Calculated properties

N(CH3)2 on the Al/Ni-terminated (110) surface of NiAl | rev-vdW-DF2 | shortest N-Al distance (adsorbate N, surface Al): 2.06 Å | adsorbate C–H bond length: 1.10 Å | adsorbate C–N bond length: 1.48 Å